Q: What does PBEsol give for antipolar orthorhombic (Pbca) Hf₀.₅Zr₀.₅O₂ doped with 3.12 cat.% Be, charge-compensated by oxygen vacancies on 1.56% of the O sites (clamped to the polar phase's (001) plane at -2% biaxial strain, in its own lowest orientation, one quasi-random Zr16Hf15BeO63 cell) (remark: not checked against measurements)?
A: The relative energy with respect to the ferroelectric Pca2_1 film is -35.5 meV per formula unit.

Q: What does RPBE//rev-vdW-DF2 give for the reaction Rh(CH2CHCHCH2)(Cp)* → Rh(cyclo[CCHCHCHCH])(CH2CHCHCH2)* + H* on Rh(211) precovered with 7.3 CO per nm² (1.78 nm² cell)?
A: The activation energy from the adsorbed reactant is 1.55 eV and the transition-state energy referenced to the vapor-phase reactant is 1.57 eV.